Computed values

When Ag5La (F-43m) is calculated with MS2 (remark: doubtful: it includes the strain energy of another functional's geometry), the ΔHf is -0.2 eV/atom. When Cl3F3RaSn (P1) is calculated with GGA-PBEsol, the ΔHf is -2.3 eV/atom. We ran MS0 on AgGa2InLa (Imm2) and found that its ΔHf is -0.6 eV/atom. We ran SG4 on BaBiInS5Sr (Cmc2_1) and found that its ΔHf is -1.2 eV/atom.